Formula & Case & Method & Remark & ⁷¹Ga NMR quadrupolar coupling parameter C_Q [MHz] & η (EFG) \\
\hline
InGaZnO$_4$ (amorphous, quench rate = 3 K/ps) & Ga atom (bonded to 4 O at 1.80 to 1.88 Å), sample 2, generated by quenching, no defect introduced & r²SCAN & such values missed their lab check; a learned potential made the glass & -14.6 & 0.49 \\
amorphous Ga$_2$O$_3$ (a-Ga$_2$O$_3$) & Ga atom (bonded to 4 O; to 5 O without the defect; 3.21 Å from the defect) at an O vacancy (charge 0; the missing O was bonded to 3 Ga; nearest metals Ga at 1.7 Å, Ga at 1.9 Å, Ga at 3.1 Å, Ga at 3.2 Å and Ga at 3.7 Å) & r²SCAN & such values missed their lab check; a learned potential made the glass; includes a lasting rearrangement of the glass & -15.9 & 0.88 \\